Q: What does DFT (r2SCAN) give for CsSbF6 in R-3?
A: The D_calc is 4.23 g/cm³, the energy relative to competing phases is -99 meV per atom and the cohesive energy is 3.86 eV atom⁻¹.

Q: What does r²SCAN+U give for Na2Mn(CO3)2 in R-3?
A: The formation energy per atom is -1.9 eV atom⁻¹.

Q: What does DFT (r2SCAN) give for neptunium trihydride in P63/mmc, no. 194?
A: The maximum magnetic moment on an individual atom is 3.04 μ_B, the saturation magnetization is 0.00 T and the energy of the lowest non-ferromagnetic order relative to the ferromagnetic state is -31 meV per magnetic atom.

Q: What does DFT (r2SCAN) give for RbAgCuS2 in I-4m2, no. 119?
A: The total magnetic moment per atom is 0.0 Bohr magnetons per atom.

Q: What does DFT (r2SCAN) give for Cs3AgSi5 in Imm2, no. 44?
A: The volume is 36 Å^3/atom.

Q: What does DFT-PBE give for CoAlF6 in Fm-3m (no spin)?
A: The calculated smallest direct band-gap energy Eg,dir is 0.68 eV.

Task: estimate the r²SCAN+rVV10 result for (C2H8N)2(Br2)Br2 in Pmna, no. 53.
Answer: formation energy per atom -0.3 eV atom⁻¹

Q: What does r²SCAN+U give for LiCr2O4 in Pmc21, no. 26?
A: The D_calc is 4.36 g/cm³ and the energy relative to competing phases is 11 meV per atom.